Simulation summary

According to r2SCAN+rVV10, wurtzite-type ZnO with magnesium substituted on 66.7% of the cation sites (film orientation (0001), +2% biaxial strain, Mg₃₂Zn₁₆O₄₈ simulation cell, one quasi-random structure) (remark: this method missed its lab check) has an ε_∞,⊥ of 3.20 and a high-frequency relative permittivity ε_∞ along c of 3.28. According to HSE06 on r2SCAN+rVV10 geometries, AlN (wurtzite), Mg content 25% and Ti content 25% of cation sites (unstressed, one Al₂₄Mg₁₂Ti₁₂N₄₈ SQS, +P to −P along the lowest unconstrained path located, 48 f.u. switched) has a calculated energy band gap (at the transition state) of 2.07 eV. At the rev-vdW-DF2 on r2SCAN+rVV10 geometries level, the reaction Si-CH3 + NH3 → Si-NH2 + CH4 of one molecule with one Si-CH3 bond in hydrogenated amorphous silicon carbide (SiC:H) with 42% H (modelled as Si40C44H60) (at one 1.89 Å bond picked as typical, with the attacked Si bonded to 4 C, and the leaving C to 3 H and 1 Si at angles of 111°, 111° and 112° to the bond) (remark: not checked against measurements; the glass is a bond-switching model) shows an E(pre-reaction complex) − E(empty glass) − E(free molecule) of 0.55 eV. At the r2SCAN ΔSCF on r2SCAN+rVV10 geometries level, a Cl atom (in Cl3Si; bonded to Si) of reacted SiCl4 (split into Cl3Si (on Hf and O) and Cl (on Hf)) on bare monoclinic HfO2(-111) (coverage 0.76 per nm²) (remark: its lab check passed, but had no case like this; other products may be lower) shows a Cl 2p3/2 binding energy (referenced to the vacuum level of the adsorbate-free surface, calibrated to one measured line) of 205.85 eV. According to rev-vdW-DF2, gaseous ZnCl2 in the saturated vapor over solid ZnCl2 (structure: layered, space group: P42/nmc, formula units per primitive cell: 2) (remark: this method missed its lab check on differences between like compounds; melting and decomposition are ignored; this functional's sublimation energies depend on the pseudopotentials) has an amount fraction at the temperature at which the equilibrium vapour pressure is 1 Torr of 1. At the DFT-r2SCAN level, the Σ19 (532)[-111] symmetric tilt grain boundary in bcc W (remark: this method missed its lab check) shows a grain boundary energy (γ_gb) of 2.298 J/m² and a ΔV/A of 0.25 Å. At the transition-state theory on ωB97M-V//r2SCAN+rVV10 level, the reaction O-[C5H13O2Si]* + Ru(EtCp)(dmpd) → O-Ru(EtCp)* + [C5H13O2Si]dmpd (Ru(EtCp)(dmpd) = (2,4-dimethylpentadienyl)(ethylcyclopentadienyl)ruthenium) at a full inhibitor layer of trimethoxy(propyl)silane (bound by Si(nPr)(OMe)3 + H* → SiC5H13O2* + CH4O; 2.8 per nm²), less one molecule per cell, on amorphous SiO2 with 4.1 OH per nm² (1.45 nm² cell, gas at 10 Pa) (remark: not checked against measurements; a higher saddle may lie on the way; from a constrained structure, not a true saddle; one patch of a glass that a learned potential made; the separated products may be too high; the slab has a lower form; with estimated vibrations) shows a log10 of the net turnover frequency in s⁻¹ at 150 °C, neglecting competing reactions of -29.0, a log10 of the net turnover frequency in s⁻¹ at 250 °C, neglecting competing reactions of -22.8 and a log10 of the net turnover frequency in s⁻¹ at 350 °C, neglecting competing reactions of -18.8. At the optB88-vdW//rev-vdW-DF2 level, the reaction Ti(N(CH3)2)3(NH2)(Cp)* → Ti(HN(CH3)2)(N(CH3)2)2Cp(NH)* on N/Ti-terminated TiN(100) (remark: this method puts whole depositions too far uphill) shows a ΔE_r (each adsorbed species calculated separately) of -0.91 eV. According to HSE06 on r2SCAN geometries, GaAs (F-43m) with Si on 3.12% of the Ga sites (6.9×10²⁰ cm⁻³) (periodic array of neutral dopants, at the undoped r2SCAN lattice, no spin-orbit coupling) (remark: this method missed its lab check) has a rigid-band blue shift of the absorption edge of the undoped host at the same electron density of 0.795 eV, an optical mass m_opt of the unperturbed host bands filled to the same electron concentration of 0.196 m_e and an unscreened plasma energy of the undoped host in the rigid-band approximation at the same electron concentration of 2.20 eV. According to DFT-r2SCAN, an H atom (neighbours Zn at 1.66 Å (which has 3 O), Zn at 1.74 Å (3 O), Zn at 2.12 Å (3 O); nearest O at 2.80 and 2.83 Å) at an O vacancy holding one H (charge +1; as H on metal; the missing O was bonded to 1 Ga and 3 Zn; nearest metals Zn at 1.5 Å, Zn at 2.1 Å, Zn at 2.1 Å, Ga at 2.4 Å and Zn at 3.4 Å) in a-Ga-Zn-O (cation ratio Ga:Zn = 1:5) (remark: such values missed their lab check, which had only other elements; a learned potential made the glass; the sign means little, as η is near 1) has a ²H quadrupole coupling C_Q (eQV_zz/h) of -0.045 MHz and an asymmetry parameter η of the electric field gradient tensor of 0.94. According to transition-state theory on r2SCAN-D4//PBE0-D3(BJ), the gas-phase reaction RhHF2 → RhF + HF (remark: not checked against measurements; the saddle lies below the separated products; spin-orbit coupling is treated only roughly; the program warned about an electronic state) has a log10[k∞(200 °C)/s⁻¹] of 1.6, a log10[k∞(300 °C)/s⁻¹] of 4.2 and a log10[k∞(400 °C)/s⁻¹] of 6.0. According to DFT-r2SCAN, an In atom (bonded to 6 O; to 5 O without the defect; 3.95 Å from the defect) at interstitial H (charge -1; as H on metal; nearest metals Ga at 1.6 Å, Zn at 2.3 Å, Zn at 2.5 Å, In at 3.1 Å and Ga at 3.1 Å) in a-InGaZnO₄ cooled at a rate of 270 × 10¹² K/s (remark: not checked against measurements; a learned potential made the glass; usually not the lowest form at this charge; without the cell's charged background, about 0.2 eV higher per unit of positive charge; with the core hole its sign may differ) has an initial-state contribution to the In 1s binding energy shift from the average over In atoms in the defect-free film of -0.18 eV and a defect-induced initial-state shift in the In 1s binding energy of the same atom of -0.11 eV.